Computed values

## orthorhombic Au₂SnGeTe₄ [Fmm2], using the Ag₂SnGeTe₄ cell parameters
optB88-vdW results
density of states within about 0.2 eV of the Fermi energy: 0.284 states/eV per atom

## hexagonal cesium lutetium sulfide CsLuS₂ [P6₃/mmc]
MS-B86bl results
calculated E_g^dir: 3.295 eV

## CoZn5 [R32]
HSE results
remark: without LO-TO splitting
highest optical phonon frequency at Γ: 227 cm^-1

## orthorhombic manganese nickel oxide MnNiO₂ [Cmmm], at 12 GPa
HSE results
remark: doubtful
calculated electronic band gap: 1.20 eV

## tetragonal strontium lithium nitride SrLiN [I4mm]
WC results
orientationally averaged effective hole mass (harmonic average): 0.723 m_e

## tetragonal Hf-Ag compound Hf₃Ag [P4/mmm]
r²SCAN results
formation enthalpy: -0.03 eV/atom

## rhombohedral Li₃TaSSe₃ [R3m]
GGA-PBEsol results
volume: 29.2 Å³ per atom

## tetragonal zinc aluminum sulfide ZnAl₂S₄ [P-42m]
PBEsol+D3 results
calculated electronic band gap: 2.89 eV
experiment: ZnAl2S4 (layered hexagonal): band gap 4.36 eV